r2SCAN+rVV10 run on a shorted capacitor of polar (Pca21) Hf0.5Zr0.5O2 (001) between W(110) electrodes, 8 cation planes thick, ordered alloy, bcc W strained to fit the film, abrupt single-domain model, polarization counted from cubic fluorite, with V in place of all the outermost cations and 1/2 O added for each outermost cation at its top interface, polarized toward the top interface, at the interface that the polarization points toward (remark: not checked against measurements; the film reconstructed here) finished: distance along the interface normal from the film's last cations to the 1st electrode layer = 2.36 Å, buckling Δz of the first electrode plane = 0.42 Å, Bader charge per unit area of the electrode half nearer the interface = 5.34 e/nm², mean O Bader charge (outermost O sites of the film) = -1.13 e, maximum protrusion of film oxygen beyond the film's outermost cations = 1.24 Å
r²SCAN run on ordered Hf₀.₅Zr₀.₅O₂ (Pc, No. 7), tungsten–yttrium complex (W_Hf–Y_Hf), polar o-phase, (001) planes stacked Hf/Zr/Hf/Zr, q = +1 (remark: such values missed their lab check) finished: initial-state chemical shift of the oxygen 1s binding energy for one atom 0.9 Å from the centre of the defect, referenced to the perfect lattice = 1.55 eV, initial-state chemical shift of the oxygen 1s binding energy for one atom 2.1 Å from the centre of the defect, referenced to the perfect lattice = -0.07 eV, initial-state chemical shift of the oxygen 1s binding energy for one atom 2.4 Å from the centre of the defect, referenced to the perfect lattice = -0.18 eV, initial-state O 1s BE shift vs. pristine bulk (one atom at 2.5 Å from the defect center, lower-valued of 2 distinct environments there) = 0.83 eV, O 1s BE shift vs. defect-free bulk in the initial-state approximation (single atom 2.5 Å from the defect centre, higher-valued of 2 environments at this distance) = 0.89 eV, initial-state chemical shift of the oxygen 1s binding energy for one atom 2.6 Å from the centre of the defect, referenced to the perfect lattice = 0.36 eV
PBEsol ΔSCF on r2SCAN geometries run on monoclinic ZrO2 (P21/c), Sc on Zr's site next to Si on Zr's site, charge -1, atom: O with 1 Si at 1.65 Å, 1 Zr at 2.22 Å and 1 Sc at 2.31 Å, 1.7 Å from the defect (remark: such values missed their lab check) finished: O 1s BE shift referenced to the same crystallographic site in the pristine host = 0.42 eV, O 1s BE shift referenced to the mean over O sites in the pristine host = 0.20 eV
optB88-vdW//rev-vdW-DF2 run on reaction SiCl4* → SiCl3* + Cl* on Ni-terminated δ-Ni2Si(100) (axes b < a < c) precovered with 5.7 Cl per nm², slab area 1.05 × 10⁻¹⁴ cm² per cell (remark: the same calculation in rev-vdW-DF2 missed its lab check on clean surfaces' barriers; DFT didn't follow the whole path; the clean surface's value is doubtful) finished: transition-state energy relative to that on the clean surface, both referenced to the gas phase = 0.50 eV
r2SCAN+rVV10//rev-vdW-DF2 run on the reaction Al(iPr-amd)(C2H5)* → Al(C2H5)* + iPr-amd* on Al-terminated NiAl(100), iPr-amd: N,N'-diisopropylacetamidinate (remark: this method puts whole depositions too far uphill) finished: reaction energy for separately adsorbed reactants and products = -0.42 eV
PBEsol run on clean Ru(0001) surface, band of the symmetric C-H stretch of CH3 bonded to N (4 modes per cell) at the reacting site after the step Ti(NMe2)4 → Ti(NMe2)3* + NMe2*, computational cell 1.0 nm² in area (remark: such values missed their lab check in r2SCAN+rVV10; the product may have lower forms) finished: intensity-weighted band centre (harmonic) = 2842 cm-1
PBEsol ΔSCF on r2SCAN+rVV10 geometries run on bare Si(111), with adatoms and rest atoms (2×2), O atom (bonded to H and C, and to Si of the surface) of intact adsorbed MeOH, coverage 0.65 per nm² (remark: not checked against measurements; the real surface's full reconstruction is left out; less sure, as electrons probably drifted into a level that the hole pulls down) finished: O 1s BE shift from O bonded to H and C in methanol vapor = 0.63 eV
HSE06 run on Ca_W defect in a free-standing 2H-WS₂ monolayer (remark: such sites, shapes and spins missed their lab check) finished: d_NN(Ca–S), q = -1 = 2.61 Å, Bader net charge on calcium in charge state -1 = 1.34 e, total magnetic moment (spin only) in charge state -2 = 0.0 Bohr magnetons, d_NN(Ca–S), q = -2 = 2.61 Å, Bader net charge on calcium in charge state -2 = 1.33 e
PBEsol ΔSCF on r2SCAN+rVV10 geometries run on SnO₂(110) (rutile, clean surface), O atom (in C2H3O2; bonded to C, and to Sn of the surface; one of 2 alike) of reacted acetic acid (split into C2H3O2 (on Sn) and H (on O)), surface coverage 0.78 nm⁻² (remark: not checked against measurements; other products may be lower) finished: chemical shift ΔE_b of the oxygen 1s binding energy relative to oxygen bonded to carbon in AcOH vapour = 0.21 eV
r2SCAN+rVV10 run on clean a-InGaZnO₄, band of the symmetric Zn-O stretch of O bonded to Al and two Zn (one mode per cell) at the reacting site after the step AlMe2* → AlMe* + Me* (earlier: AlMe3 monomer dissociates at its bond to Me), computational cell 1.2 nm² in area (remark: not checked against measurements; one small patch, and a learned potential made the glass; the product may have lower forms; less sure, as it couples to atoms that were held) finished: infrared intensity per cell for polarization perpendicular to the surface = 6.7 km/mol
PBEsol run on polar Pca2₁ HfO₂ containing Pr on 18.8% of cation sites together with compensating O-site vacancies on 4.69% of O sites, unstressed, one Hf₂₆Pr₆O₆₁ special quasi-random structure, single-domain, long axis labelled 1, positive 3 along the polarization relative to the fluorite parent phase (remark: not checked against measurements; the polar phase is strongly distorted) finished: piezoelectric tensor component e33 = -0.79 C/m², piezoelectric tensor component e31 = -0.88 C/m², piezoelectric tensor component e32 = -0.56 C/m², piezoelectric tensor component e15 = 0.09 C/m², piezoelectric tensor component e24 = 0.43 C/m²
r2SCAN+rVV10//rev-vdW-DF2 run on reaction Ru(tmm)(CO)3* → Ru(CH2C(CH)CH2)(CO)3* + H* on Al-terminated RuAl(100) precovered with 16.1 H per nm², 1.61 nm² cell, tmm: trimethylenemethane (remark: the same calculation in rev-vdW-DF2 missed its lab check on clean surfaces' barriers) finished: transition-state energy relative to the adsorbed reactant = 1.76 eV, transition-state energy relative to that on the clean surface, both referenced to the gas phase = -0.90 eV
LAK ΔSCF on r2SCAN geometries run on amorphous indium-zinc oxide (1:2 In:Zn), O atom (of a hydroxyl; neighbours In at 2.22 Å (which has 6 O), In at 2.23 Å (6 O); H at 0.968 Å; 0.97 Å from the defect) at interstitial H (charge -1; as a hydroxyl; nearest metals In at 2.5 Å, In at 2.6 Å, In at 2.8 Å, In at 2.9 Å and In at 3.3 Å) (remark: a learned potential made the glass; metals trap two of the electrons, and in HSE06 such forms are almost never as stable as charge +1; includes a lasting rearrangement of the glass; without the cell's charged background, about 0.2 eV higher per unit of positive charge) finished: O 1s core-level binding energy shift relative to the O average in the defect-free film = 1.65 eV
PBEsol ΔSCF on r2SCAN+rVV10 geometries run on bare β-Si3N4(10-10), surface N atom (bonded to 3 Si; 2.0 Å below the adsorbate-free surface's top heavy atom; one of 3 alike) beside intact adsorbed EtOH, coverage 0.76 per nm² (remark: its lab check passed, but had no case like this; a bond of the surface opens) finished: binding energy E_b of the nitrogen 1s level with respect to the vacuum level of the surface without adsorbates (calibrated to one measured line) = 403.37 eV, N 1s CLS relative to the substrate component = -0.29 eV
LAK on r2SCAN geometries run on amorphous In-Ga-Zn oxide (In:Ga:Zn = 2:1:3), O atom (bonded to 1 In, 1 Ga and 2 Zn; 3.08 Å from the defect) at an O vacancy holding one H (charge -1; as H on metal; the missing O was bonded to 2 In and 1 Ga; nearest metals Ga at 2.0 Å, In at 2.4 Å, In at 2.4 Å, Zn at 3.1 Å and Ga at 3.1 Å) (remark: such values missed their lab check; a learned potential made the glass; it may ionize in a larger cell; metals trap two of the electrons, and in HSE06 such forms are almost never as stable as charge +1; includes a lasting rearrangement of the glass) finished: ¹⁷O quadrupole coupling constant (C_Q) = 1.70 MHz
HSE06 on r2SCAN geometries run on InP (F-43m), Ga on In's site at the In core of the 90° Shockley partial, Burgers vector 1/6⟨112⟩, line along ⟨110⟩, glide plane (111), core structure: glide set, with the double-period reconstruction, one defect per 16.7 Å of line (remark: not checked against measurements) finished: thermodynamically stable defect charge state at the core, E_F at 64% of the band gap above the VBM = 0.00 e, equilibrium charge state q in the bulk for E_F = E_VBM + 64% of E_g = 0.00 e
DD-r2SCAN run on wurtzite AlN, aluminum self-interstitial, net magnetization 0 μB (q = +3), 1 μB (q = +2), metastable geometry for q = +2 (remark: one charge is never the lowest (negative U); one vibration describes it poorly; from an extrapolated curve; such values missed their lab check) finished: Huang–Rhys S of the final charge state +2 after a vertical transition at the geometry of charge state +3 = 48
RPBE on rescaled r2SCAN geometries run on Cu (Fm-3m, No. 225), cleavage along a (100) plane doped with Ta at Cu sites, tantalum sheet concentration 3.92/nm², equivalent to 1 in every 4 primitive planar cells, neutral supercell, split at an interlayer distance of 1.79 Å (remark: the same calculation in r2SCAN missed its lab check) finished: E_seg per Ta atom (bulk → relaxed cleavage surface, negative values weaken cohesion) = 0.76 eV, relative change in relaxed work of separation with respect to the pure crystal = 18.1 %
r²SCAN run on monoclinic HfO2 (P21/c), S on O's site next to S on O's site, charge +2, on the O site with 3 Hf at 2.04 to 2.14 Å finished: average partial charge from Bader analysis of 2 oxygen atoms 3.7 Å away from the defect center = -1.31 e, atoms-in-molecules (AIM) charge of one oxygen atom 3.9 Å from the defect's center = -1.30 e, atoms-in-molecules (AIM) charge of one oxygen atom 4.1 Å from the defect's center = -1.28 e, atoms-in-molecules (AIM) charge of one oxygen atom 5.2 Å from the defect's center = -1.32 e
LAK on r2SCAN geometries run on amorphous In-Ga-Zn-O (In:Ga:Zn = 2:3:1), metal with a share of the trapped electrons at interstitial H (charge -1; with two electrons trapped on metals) (remark: such values missed their lab check, which had only other elements; a learned potential made the glass; some sites may ionize in a larger cell; some sites aren't minima in HSE06; some sites include a lasting rearrangement of the glass; most sites are probably less stable than at charge +1) finished: average absolute ¹¹⁵In quadrupole coupling constant C_Q for the 4 sites where In is bonded to 5 O = 256 MHz
rev-vdW-DF2 run on single Ga_Sc defect 4.8 Å beneath the Sc-terminated ScSi(010) surface, c < a < b setting (remark: run without spin, though it may be magnetic) finished: height h of Ga above the top atoms of the bare surface = -4.60 Å, Ga off-centering distance = 0.22 Å, nearest Ga–Si separation = 2.62 Å, Ga Bader charge = 0.09 e, maximum displacement of the host atoms = 0.10 Å
binary-encounter-Bethe (BEB) theory on G0W0 levels//ωB97X-D3(BJ) run on gaseous RuOI2, name: diiodooxoruthenium (remark: not checked against measurements; a ground state's spin is unsure) finished: rate coefficient for ionization by electron impact (Maxwell–Boltzmann distribution, k_BT_e = 2 eV) = 8.6e-16 m³/s, rate coefficient for ionization by electron impact (Maxwell–Boltzmann distribution, k_BT_e = 3 eV) = 6.1e-15 m³/s, rate coefficient for ionization by electron impact (Maxwell–Boltzmann distribution, k_BT_e = 5 eV) = 3.4e-14 m³/s, rate coefficient for ionization by electron impact (Maxwell–Boltzmann distribution, k_BT_e = 10 eV) = 1.5e-13 m³/s
binary-encounter-Bethe (BEB) theory on Hartree-Fock orbitals with an ωB97M-V threshold run on gaseous AsCl2(OiPr), name: dichloro(isopropoxy)arsine (remark: not checked against measurements) finished: rate coefficient for ionization by electron impact (Maxwell–Boltzmann distribution, k_BT_e = 2 eV) = 2.4e-16 m³/s, rate coefficient for ionization by electron impact (Maxwell–Boltzmann distribution, k_BT_e = 3 eV) = 2.5e-15 m³/s, rate coefficient for ionization by electron impact (Maxwell–Boltzmann distribution, k_BT_e = 5 eV) = 1.9e-14 m³/s, rate coefficient for ionization by electron impact (Maxwell–Boltzmann distribution, k_BT_e = 10 eV) = 1.1e-13 m³/s
r²SCAN run on initially clean Mo(110) with 3.6 F atoms added per nm², recoil ejection of MoF from the surface, kick along the outward normal to the group MoF as a whole with ligands that it shared with its neighbours, which has 10 Mo-Mo and 2 F-Mo bonds to the surface and whose Mo lies 1.43 Å below the highest atom, 0.84 nm² cell at 0 K (remark: this method missed its lab check on differences between elements' cohesive energies) finished: E_removal (neutral MoF to infinite separation, unrelaxed) = 8.88 eV